DFT results

crystal & system & functional & remark & log10 k_des(200 °C) in s⁻¹ & log10 k_des(300 °C) in s⁻¹ & log10 k_des(400 °C) in s⁻¹ \\
\hline
cyclo[CH(CH(CH3)2)CH2CH2CH(CH3)CH2CH2] adsorbed on Ru(10-11) & - & detailed balance with unit sticking on rev-vdW-DF2 & this method missed its lab check on binding energies & 3.3 & 5.7 & 7.4 \\
AlF3(ads) on Rh(211) & - & detailed balance with unit sticking on optB88-vdW//rev-vdW-DF2 & the same calculation in rev-vdW-DF2 missed its lab check on binding energies & -1.9 & 1.1 & 3.3 \\
SiBr4 adsorbate on the silicon-terminated (112) face of tetragonal-phase MoSi2 & - & detailed balance with unit sticking on r²SCAN+rVV10//rev-vdW-DF2 & the same calculation in rev-vdW-DF2 missed its lab check on binding energies & 11.3 & 12.1 & 12.7 \\
CH4(ads) on Mo(111) & - & detailed balance with unit sticking on rev-vdW-DF2 & this method missed its lab check on binding energies & 11.3 & 11.5 & 11.6 \\
CH3NCH2 adsorbed on C54-TiSi2(111) with Si termination & - & detailed balance with unit sticking on rev-vdW-DF2 & this method missed its lab check on binding energies & 0.2 & 3.3 & 5.5 \\
Ir(C2H4)2Cp adsorbed on Ir(111) & - & detailed balance with unit sticking on rev-vdW-DF2 & this method missed its lab check on binding energies & 7.5 & 9.4 & 10.7 \\
iPr-dad adsorbed on Si-terminated CoSi2(111) & iPr-dad: 1,4-diisopropyl-1,4-diazabutadiene & detailed balance with unit sticking on optB88-vdW//rev-vdW-DF2 & the same calculation in rev-vdW-DF2 missed its lab check on binding energies & -5.6 & -1.1 & 2.1 \\
SiCl3CH2CHCH2 adsorbed on Ni/Si-terminated NiSi(111) & - & detailed balance with unit sticking on rev-vdW-DF2 & this method missed its lab check on binding energies & 0.8 & 4.0 & 6.2 \\
AlClF2 on the Al/Rh-terminated (110) surface of RhAl & - & detailed balance with unit sticking on r²SCAN+rVV10//rev-vdW-DF2 & the same calculation in rev-vdW-DF2 missed its lab check on binding energies; some starts fell apart, so it may be short-lived & -6.6 & -2.5 & 0.3 \\
cyclo[CH2CH2CH2CHCH]* on Si-terminated Mo3Si(110) & - & detailed balance with unit sticking on r²SCAN+rVV10//rev-vdW-DF2 & the same calculation in rev-vdW-DF2 missed its lab check on binding energies & 8.8 & 10.4 & 11.4 \\
Al(acac)I2 adsorbed on Al-terminated θ-CuAl2(001) & acac: acetylacetonate & detailed balance with unit sticking on optB88-vdW//rev-vdW-DF2 & the same calculation in rev-vdW-DF2 missed its lab check on binding energies; an adsorbate has partly split & -6.1 & -1.5 & 1.6 \\
cyclo[CH2CH2CH2CH2CH2] adsorbed on Al-terminated γ-TiAl(110) & - & detailed balance with unit sticking on r²SCAN+rVV10//rev-vdW-DF2 & the same calculation in rev-vdW-DF2 missed its lab check on binding energies; the slab's lower magnetic state isn't used & 12.2 & 12.7 & 13.0 \\